DFT results

Si: silicon with 1 Pt and 3 H added, in charge state +1, structure ebbbb4; PBEsol; energy referenced to the starting point 0.60 eV